Crystal	Space group	Case	Method	Remark	Result
ScGaAl4N6	P3m1	O substituting for N (site 2 of 6), 1 in 24	PBEsol	doubtful: the moment doesn't fit the electron count, so bands are partly filled on this k-mesh	total magnetic moment per cell 0.875 Bohr magnetons; largest on-site spin moment 0.140 Bohr magnetons
TaNb2	No. 65	(010)-oriented surface, 13.9 Å thick	r2SCAN	-	surface energy per unit area 2.44 J m-2
In4Ga3P2As5	No. 160	neutral vacancy on the As sublattice (site 1 of 5), supercell of 42 atoms	r2SCAN	doubtful: the moment doesn't fit the electron count, so bands are partly filled on this k-mesh	total magnetic moment per cell 0.872 Bohr magnetons; largest on-site spin moment 0.095 Bohr magnetons
InAl2As2Sb	No. 8	-	r2SCAN	-	shear modulus (VRH average) 35.06 GPa; VRH-averaged elastic modulus E 88.62 GPa; νH 0.264; aggregate compressional wave velocity VP 4.889 km s⁻¹; isotropic aggregate VS 2.769 km s⁻¹; elastic-constant Debye temperature TD 306.9 K
MgMnAu2	Fm-3m	(110) surface, 9.0 Å film	r2SCAN+rVV10	-	magnetic moment per atom 1.13 μB per atom
Y10Sn3Te3	P-62m	neutral Y vacancy (next to 3 Sn, 3 Te and 2 Y), 32-atom cell, from the pure elements	r2SCAN	-	formation energy 0.81 eV
ScGeSb3Te7	No. 156	neutral vacancy on the Te sublattice (site 7 of 7), supercell of 36 atoms	LDA	-	total magnetic moment per cell 0.003 Bohr magnetons; largest on-site spin moment 0.000 Bohr magnetons
CsVMo2O8	No. 164	-	v2-sregTM	-	magnetic moment per atom 0.17 μB per atom
VRu	-	film, in (110) orientation,, thickness ≈ 13 Å, Co substituted for the outermost Ru	r2SCAN	doubtful	vacuum work function 4.14 eV
Rh5Cu	No. 12	(110)-oriented surface, 10.2 Å thick	vdW-DF3-opt2	-	vacuum work function 4.98 eV
K4PtP2	No. 166	-	AM05	doubtful: a missing or small moment may come from starting with too little spin, or none	D(E) averaged from about 0.4 eV below to about 0.4 eV above EF 0.658 states/eV per atom
Ni2AgSn	-	(100) film, about 9 Å thick ({0001} on the underlying hexagonal axes)	r2SCAN	-	calculated energy band gap 0.00 eV
orthorhombic antiperovskite Ba3SiO	-	(001)-oriented surface, 7.4 Å thick	SG4	-	VBM depth below vacuum 1.63 eV
Sr2Au5Al5	No. 47	Pd dopant on an Au site (next to 6 Al), 1-in-10 replacement	WC	doubtful: it includes the strain energy of another functional's geometry	substitution energy E_sub -0.39 eV
Ti3Te	-	film, in (111) orientation,, thickness ≈ 7 Å, Zr substituted for the outermost Ti	r2SCAN	-	vacuum work function 3.91 eV
Ti2Ru	No. 139	Ta dopant on a Ti site, 1-in-18 replacement	r2SCAN	-	D(E) averaged from about 0.4 eV below to about 0.4 eV above EF 0.896 states/eV per atom